Ti3Ru2 in P4/mmm by MACE-MPA-0 (machine-learned potential) → bulk modulus 194 GPa
Al2Se3 in Cmc21 by PET-OMat-S+D3(BJ) (machine-learned potential) → bulk modulus 37 GPa
Sr2TaNO3 in Cmcm by MACE-MPA-0 (machine-learned potential) → bulk modulus 120 GPa
Co7Cu2Ag in Amm2 by EAM (force field) → bulk modulus 155 GPa
Pt4Cu3Al in C2/m by PET-OMat-S (machine-learned potential) → bulk modulus 189 GPa
VWPd4 in P4/mmm by PBEsol → bulk modulus 226 GPa
SrAuP in P-6m2 by PBEsol → bulk modulus 73 GPa
Ti5Cu3 in Im-3m by PBEsol → bulk modulus 136 GPa
Ti6V6MnCu2 in Fmmm by PET-OMat-S (machine-learned potential) → bulk modulus 138 GPa
Hf3Zr3FeBi2 in P-62m by PBEsol → bulk modulus 117 GPa
CsGaBiH in P3m1 by SevenNet-l3i5 (machine-learned potential) → bulk modulus 10 GPa
MgZn3Ag2F10 in Cm by PET-MAD-S 1.6 (machine-learned potential) → bulk modulus 71 GPa